[DFT-r2SCAN] LiCu₂BeAlTe₄ in Pnma, no. 62: volume per atom = 23.3 A^3/atom
[r2SCAN+rVV10] W₆MoSe₆S₈ in R3, no. 146, v(Mo)×, under molybdenum-rich conditions: defect formation enthalpy ΔHf = 6.11 eV
[r2SCAN+rVV10] ZnGa₂Cl₄ in P2₁/c, no. 14, (111̄)-oriented surface (remark: perhaps lowered by a distortion): γ_surf = 0.18 J/m^2
[DFT-r2SCAN] Fe₇B₂ in Cmmm, no. 65: D_calc = 7.50 g/cc, energy of cohesion = 5.15 eV/atom, DOS at the Fermi level = 0.43 per eV per atom
[r2SCAN+rVV10] CsAuSiS₃ in C2/m, no. 12: D_calc = 4.49 g/cc, energy of cohesion = 4.03 eV/atom
[DFT-r2SCAN] Sc₃V₁₁C₁₂ in C2/m, no. 12, Hᵢ: Eb of one added H atom = 0.53 eV, relaxation volume of one H interstitial = 0.2 Å3, difference in total cell magnetic moment (with minus without one interstitial H atom) = 0.00 Bohr magnetons
[DFT-r2SCAN] Cs₂ZnGeS₄ in C2, no. 5: volume per atom = 31.4 A^3/atom
[r2SCAN+D4] La₆SiTe₅ in P3̄m1, no. 164: volume per atom = 33.5 A^3/atom
[DFT-HSE06] Ca₈Pd₇ThF₄₈ in R3̄, no. 148: magnetization M = 0.00 Bohr magnetons per atom
[DFT-r2SCAN] CaIn2O4 in P4122: D_calc = 5.66 g/cc, energy of cohesion = 4.81 eV/atom
[r2SCAN+U] Mg₁₁Ni₂₄SnO₃₆ in Cmmm, no. 65: shear modulus μ = 109 GPa, Young's modulus of elasticity = 275 GPa
[DFT-HSE06] cubic thorium pyrophosphate: calculated Eg = 7.34 eV
[DFT-r2SCAN] KBaNiUO6 in P4/nmm: volume per atom = 13.7 A^3/atom
[DFT-r2SCAN] KTl₃Cr₂V₂F₁₂ in P4̄m2, no. 115: volume per atom = 14.8 A^3/atom
[DFT-r2SCAN] LiCuMg₁₁Zn₁₅Te₂₇ in R3m, no. 160: heat of formation = -0.73 eV/atom
[DFT-HSE06] CaSc2O4 in Fd-3m: calculated smallest direct gap = 5.80 eV